Computed values

formula & space group & case & method & highest spin magnetic moment among all atomic sites [μB] \\
\hline
Co4 Ni4 Pt1 & I4/mmm & (110) face, 10.6 Å thick layer & r2SCAN & 2.162 \\